Simulation summary

DFT (r2SCAN) gives BaSrPb4Te6 (barium strontium lead telluride) (C2/m) (-1.2% axial strain in the [010] direction) a ΔE vs. the undeformed cell of 0.713 meV/atom and a uniaxial tensile stress (negative in compression) of -0.511 GPa.